Computed values

Calculations on Ba2TiSnO6 in Fm-3m, No. 225 (temperature: 600, bands: hse06, doping: 21) with Boltzmann transport at a constant relaxation time (r2SCAN's bands fitted to HSE06's, with spin-orbit coupling) yield a p-type Seebeck coefficient S (CRTA, p = 10²¹ cm⁻³, T = 600 K) of 218 μV K⁻¹, a hole conductivity effective mass at p = 10²¹ cm⁻³ and 600 K of 2.06 m0, a Fermi surface complexity factor at a hole concentration of 10²¹ cm⁻³ and 600 K of 4.5, a (S²σ)_max for hole doping (CRTA, τ = 10 fs, T = 600 K) of 64.8 μW/(cm K²), a best-axis power factor S²σ at optimal hole doping at 600 K for a relaxation time of 10 fs of 64.8 μW/(cm K²) and a p-type PF_best/PF_worst at 600 K and the optimal doping for the best axis of 1.0.